r2SCAN meta-GGA predicts that YAlO₃ (space group Imma) has a mean Bader basin volume V_Bader of Y of 12.0 Å3, a mean Bader basin volume V_Bader of Al of 3.0 Å3 and a mean Bader basin volume V_Bader of O of 11.9 Å3.

r2SCAN meta-GGA gives La₃YAl₈ (space group P3m1) an imaginary dielectric function ε2 (interband only) at 0.5 eV of 80, an imaginary dielectric function ε2 (interband only) at 0.75 eV of 48, an imaginary dielectric function ε2 (interband only) at 1 eV of 40, an imaginary dielectric function ε2 (interband only) at 1.25 eV of 33, an imaginary dielectric function ε2 (interband only) at 1.5 eV of 31 and an imaginary dielectric function ε2 (interband only) at 2 eV of 30.